First-principles data

At the PET-OMat-S (machine-learned potential) level, V3FeO6 (space group R3, #146) shows an elastic Debye temperature of 405.9 K.